DFT results

- Ti2SiGe in P2/m: DFT (PBE) enthalpy of formation -0.5 eV/atom